Computed values

With r2SCAN, we obtain for a Ga atom (bonded to 4 O; 3.52 Å from the defect) at interstitial H (charge -1; as H on metal; nearest metals Zn at 1.7 Å, In at 2.0 Å, Ga at 2.4 Å, Zn at 3.0 Å and Ga at 3.1 Å) in amorphous InGaZnO4 (cooled at 3 K/ps) (remark: such values missed their lab check; a learned potential made the glass; usually not the lowest form at this charge) a ⁷¹Ga C_Q of 15.8 MHz and an asymmetry parameter η of the electric field gradient tensor of 0.25.